Simulation summary

BaPbSO5 (Cm) by PBE => hole effective mass (harmonic mean over directions) 2.500 m₀, mixing enthalpy with respect to C2/m Pb2SO5 and C2/m Ba2SO5 -44.97 meV per atom